DFT results

- orthorhombic Ba-Pt-Pd-Al compound BaPtPdAl₂ in Cmme: HISS density of electronic states g(E) within roughly 0.4 eV on either side of the Fermi level 0.469 states/eV per atom
- hexagonal Sr-Mg-Zn compound Sr₂Mg₆Zn₃ in P6̄2m: TM density of electronic states g(E) within roughly 0.4 eV on either side of the Fermi level 0.597 states/eV per atom
- hexagonal Ti-Ir compound Ti₄Ir₃ in P6₃/m, neutral Cᵢ, 28-atom supercell: DFT-r2SCAN density of electronic states g(E) within roughly 0.4 eV on either side of the Fermi level 0.677 states/eV per atom
- triclinic W₃AlO₈ (tungsten aluminum oxide) in P1̄, S_O (site 2 of 8), substituted fraction x = 1/32: DFT-PBEsol density of electronic states g(E) within roughly 0.4 eV on either side of the Fermi level 0.308 states/eV per atom
- Zr4Ru7Si6 in Im-3m, Hf substituting for Zr, 1 in 8: r2SCAN+SOC density of electronic states g(E) within roughly 0.4 eV on either side of the Fermi level 0.593 states/eV per atom
- monoclinic Mg-Fe-Pd-In compound Mg₆FePd₅In₂ in C2/m, middle dopant–dopant configuration: SOGGA density of electronic states g(E) within roughly 0.4 eV on either side of the Fermi level 0.522 states/eV per atom, near-E_F spin polarization -30.07 %, total magnetic moment per cell 4.164 Bohr magnetons, maximum site-projected spin moment 2.304 Bohr magnetons
- monoclinic VSnS₄ (vanadium tin sulfide) in P2₁/c: OFR2 density of electronic states g(E) within roughly 0.4 eV on either side of the Fermi level 0.411 states/eV per atom, near-E_F spin polarization 33.60 %, maximum site-projected spin moment 1.526 Bohr magnetons
- PdTa2S4TeSe in Cm: r2SCAN+D3(BJ) density of electronic states g(E) within roughly 0.4 eV on either side of the Fermi level 0.140 states/eV per atom, ΔE_mix vs. C2/m PdTa₂S₄Se₂ and C2/m PdTa₂S₄Te₂ -1.109 meV per atom
- monoclinic HfZr₅B₃N₂ in Cm: DFT-PBEsol density of electronic states g(E) within roughly 0.4 eV on either side of the Fermi level 0.441 states/eV per atom, ΔE_mix vs. C2/m Zr₆B₃N₂ and C2/m Hf₆B₃N₂ -0.041 meV per atom
- tetragonal Zr-Ti-Pd-In compound ZrTiPdIn in P4mm, neutral V_In, 32-atom supercell: DFT-HSE06 density of electronic states g(E) within roughly 0.4 eV on either side of the Fermi level 0.861 states/eV per atom
- monoclinic Y-Pt-Zn compound Y₂PtZn₅ in P2₁/m, Ga_Zn (9-fold site), substituted fraction x = 1/20: DFT-r2SCAN density of electronic states g(E) within roughly 0.4 eV on either side of the Fermi level 0.450 states/eV per atom
- orthorhombic Mg-La-Zn-In compound MgLa₂Zn₃In₄ in C222, Cd_In (site 2 of 3), substituted fraction x = 1/12: DFT-PBEsol density of electronic states g(E) within roughly 0.4 eV on either side of the Fermi level 0.372 states/eV per atom
- YCu3Ga2 in P63/mmc: DFT-HSE06 density of electronic states g(E) within roughly 0.4 eV on either side of the Fermi level 0.353 states/eV per atom
- orthorhombic Ca₂Zn₃Ga₄Si (calcium zinc gallium silicide) in C222: OFR2 density of electronic states g(E) within roughly 0.4 eV on either side of the Fermi level 0.249 states/eV per atom
- orthorhombic Ba-Pt-Au compound Ba₂Pt₅Au₅ in Pmmm, Cu_Au (6-fold site), substituted fraction x = 1/10: DFT-PBEsol density of electronic states g(E) within roughly 0.4 eV on either side of the Fermi level 0.468 states/eV per atom
- orthorhombic La-Ni-Zn compound LaNi₃Zn₂ in Cmcm: DFT-PBEsol density of electronic states g(E) within roughly 0.4 eV on either side of the Fermi level 0.740 states/eV per atom, G_VRH 35.98 GPa, Hill Young's modulus E_H 95.48 GPa, ν_H 0.327, isotropic aggregate V_P 4.212 km/s, polycrystalline shear wave velocity 2.136 km/s
- trigonal titanium disilicide in P3₂12, As_Ti, substituted fraction x = 1/9: DFT-HSE06 density of electronic states g(E) within roughly 0.4 eV on either side of the Fermi level 0.312 states/eV per atom
- Pd13Cu3 in Amm2, Pt substituting for Pd (site 3 of 7), 1 in 26: r2SCAN+rVV10 density of electronic states g(E) within roughly 0.4 eV on either side of the Fermi level 1.366 states/eV per atom
- hexagonal Nb-Au compound NbAu₂ in P6/mmm, Ni_Nb, substituted fraction x = 1/9: DFT-r2SCAN density of electronic states g(E) within roughly 0.4 eV on either side of the Fermi level 0.458 states/eV per atom
- orthorhombic ordered Sn₀.₃Si₀.₇ in Imm2: r2SCAN+SOC density of electronic states g(E) within roughly 0.4 eV on either side of the Fermi level 0.084 states/eV per atom
- monoclinic Y₈P₃S₄ in C2/m, neutral V_Y (next to 3 P and 3 S), 30-atom supercell: DFT-PBEsol density of electronic states g(E) within roughly 0.4 eV on either side of the Fermi level 0.341 states/eV per atom
- tetragonal YRu₂Ga₂B (yttrium ruthenium gallium boride) in P4/mmm, neutral V_Ga, 24-atom supercell: DFT-HSE06 density of electronic states g(E) within roughly 0.4 eV on either side of the Fermi level 0.311 states/eV per atom
- tetragonal RuPtO₄ (ruthenium platinum oxide) in I4₁md, neutral V_Ru, 24-atom supercell: DFT-PBEsol density of electronic states g(E) within roughly 0.4 eV on either side of the Fermi level 0.505 states/eV per atom
- rhombohedral La-Zn-Ga compound La₄Zn₃Ga in R3̄m: DFT (LDA) density of electronic states g(E) within roughly 0.4 eV on either side of the Fermi level 0.897 states/eV per atom
- trigonal Co-Cu-Al compound CoCuAl₄ in P3m1: optB88-vdW density of electronic states g(E) within roughly 0.4 eV on either side of the Fermi level 0.487 states/eV per atom, near-E_F spin polarization -13.61 %, maximum site-projected spin moment 0.575 Bohr magnetons
- orthorhombic Ta₃ReSe₈ (tantalum rhenium selenide) in Imm2, As_Se (site 3 of 4), 6.25% As substitution: r2SCAN+rVV10 (remark: doubtful: the cells may differ in a second way, such as a distortion that only some of them made, so their differences needn't come from the stated change) density of electronic states g(E) within roughly 0.4 eV on either side of the Fermi level 0.349 states/eV per atom
- Ti2NbSn in P4/mmm: rev-vdW-DF2 density of electronic states g(E) within roughly 0.4 eV on either side of the Fermi level 0.895 states/eV per atom
- L10 AuCu in P4/mmm, Pt_Cu, substituted fraction x = 1/16: DFT (LDA) density of electronic states g(E) within roughly 0.4 eV on either side of the Fermi level 0.289 states/eV per atom
- triclinic Zr₆ZnN (zirconium zinc nitride) in P1̄, Bi_Zr (13-fold site), substituted fraction x = 1/18: optB88-vdW density of electronic states g(E) within roughly 0.4 eV on either side of the Fermi level 0.818 states/eV per atom
- tetragonal Pt-Pd-Al compound Pt₆PdAl in P4/mmm, neutral Pt_Al, 32-atom supercell: MS-B86bl density of electronic states g(E) within roughly 0.4 eV on either side of the Fermi level 0.994 states/eV per atom
- MgZrPdAg in F-43m, neutral Ag-on-Zr antisite, 32-atom cell: r2SCAN+D3(BJ) density of electronic states g(E) within roughly 0.4 eV on either side of the Fermi level 0.592 states/eV per atom
- monoclinic SnGe₈C in Cm, In_Ge (site 4 of 8), substituted fraction x = 1/24: WC density of electronic states g(E) within roughly 0.4 eV on either side of the Fermi level 0.154 states/eV per atom